Compound, Case, Theory, Remark, Result
"rearranged form of amorphous InGaZnO4 with OH, after adsorbing 6.9 HCl per nm²", "removal of one surface atom as InCl3(g), 1.16 nm² cell", r2SCAN+rVV10, "not checked against measurements; a rebuilt layer, which a real surface needn't reach; an upper bound; one patch of a glass that a learned potential made", "energy cost of removal at the easiest site found, with any ligands abstracted from the surface 2.83 eV"
"trimethylsilylated α-cristobalite SiO2(101) (2.4 OSiMe3/nm², 2.4 OH/nm²)", "band of the antisymmetric Si-O stretch of O bonded to two Si (the lower in wavenumber of 2 such; 3 modes per cell), 1.6 nm² cell", PBEsol, "not checked against measurements; one of several forms of this termination; rough, from few k-points", in-plane IR intensity per cell (x + y) 47 km/mol